DFT results

With r2SCAN meta-GGA, we obtain for Al4N3F3 (space group C2) (remark: doubtful: it includes the strain energy of another functional's geometry) a heat of formation of -2.20 eV per atom.

With r2SCAN meta-GGA, we obtain for V_{Te}[0] in trigonal Te (27-atom simulation cell, with respect to the elemental phases) (remark: doubtful: it includes the strain energy of another functional's geometry) a formation enthalpy of 0.44 eV. Measurements on Te (P3121) find a vacancy formation energy of 0.8 eV (single crystal, approximate, from quenched-in acceptor concentration attributed to vacancies, quenching).

Calculations on the (100) surface plane of Al2CoNi (space group #4) (9.1 Å thick layer) with DFT (PBEsol) yield an average nearest-neighbour interatomic distance of 2.368 Å, a slab thickness d between the centres of the outermost atoms of 7.575 Å and a smallest interatomic separation of 2.320 Å.

Calculations on Cl_{Se} in Ge2SeSnTe2 (space group #156) (sublattice concentration 1/4) with DFT (PBE) yield a substitutional energy of 0.28 eV.

Calculations on Ge2NiPd (space group #31) with optB86b-vdW (remark: doubtful: it includes the strain energy of another functional's geometry) yield a heat of formation of -0.36 eV per atom.

Calculations on the (001) surface plane of AlCu3 (space group #59) (9.0 Å thick layer) with PET-OMat-S (machine-learned potential) yield an E_surf of 1.42 J m-2.

Calculations on Ge4Ni7PdSi4 (space group #6) with DFT (PBEsol) yield a heat of formation of -0.47 eV per atom.

With DFT (PBE), we obtain for Ag_{i}[0] in Ag3Li (space group #194) (24-atom supercell at +3% equibiaxial strain parallel to (0001), Ag-rich growth conditions) (remark: doubtful: it includes the strain energy of another functional's geometry) a formation enthalpy of 1.97 eV.

With DFT (PBEsol), we obtain for delafossite AgInO2 (space group #166) a heat of formation of -1.11 eV per atom.

With DFT (PBE), we obtain for chalcopyrite CuGaS2 a heat of formation of -0.58 eV per atom.

Calculations on V_{O}[0] (site 2 of 3) in BaNb2O6Sr (space group #123) (cell size N_atoms = 30) with DFT (PBE) yield a mean outward NN displacement Δr around the defect of -0.049 Å and a largest host-atom relaxation distance of 0.090 Å.

With DFT (PBE), we obtain for the (100) surface plane of Ga2Zr3 (space group #127) (3.6 Å thick layer) a calculated E_gap of 0.00 eV.